First-principles data

According to r²SCAN+rVV10 with HSE06 band edges, monolayer HfNBr stacked on monolayer WSi2N4 has a barrier height for electrons going from WSi2N4 to HfNBr of -1.09 eV.
According to r²SCAN+rVV10 with HSE06 band edges, P63/m Si3N4(11-20) on I-42d ZnSnAs2(101) has a barrier height for holes going from Si3N4 to ZnSnAs2 of -0.941 eV and a barrier height for electrons going from ZnSnAs2 to Si3N4 of 4.21 eV.
According to r²SCAN+rVV10, Sc2O3(110) (bixbyite structure) covered by NiAl(110) has an interfacial distance of 2.12 Å.
At the HSE06 with r²SCAN's spin-orbit shift level, monolayer MgCl2 stacked on monolayer HgI2 shows a theoretical Eg(HgI2) of 2.56 eV and a theoretical Eg(MgCl2) of 7.44 eV.
At the r²SCAN+rVV10 level, Fe2B(001) grown on MgSc2S4(100) shows a shortest film–substrate distance of 2.36 Å and a dipole potential step across the interface of -0.587 eV.
At the r2SCAN level, ZrNbGe (I4/mmm, No. 139) shows a shear modulus of 68 GPa and an elastic modulus of 177 GPa.
At the r2SCAN level, Hf4C3O (Cmmm, No. 65) shows a volume of 12.3 Å³/atom.
According to r²SCAN+rVV10 with HSE06 band edges, monolayer SnSe2 stacked on monolayer HfNI has a barrier height for electrons going from HfNI to SnSe2 of -1.19 eV.
According to r²SCAN+rVV10, Cu(100) grown on As2Te3(201), fit 2 (remark: this method failed a lab check: work of separation) has a W_sep of 1.37 J/m².
At the r²SCAN+rVV10 with HSE06 band edges level, the CaSc2O4(001)/SnO2(100) heterointerface shows a barrier height for holes going from CaSc2O4 to SnO2 of 1.34 eV and a barrier height for electrons going from SnO2 to CaSc2O4 of 3.68 eV.
According to r²SCAN+rVV10, CaS(100) grown on Sr2TiO4(001) has a W_sep of 1.41 J/m², a shortest film–substrate distance of 2.46 Å and a dipole potential step across the interface of 2.07 eV.
At the r2SCAN level, Mn3Fe3Ga2 (P-4m2, No. 115) shows a shear modulus of 37 GPa and an elastic modulus of 101 GPa.